Calculated properties

WC gives a two-dimensional (2D) nanosheet of S4SbScSn (remark: doubtful) an E_vac − E_CBM of 4.4 eV.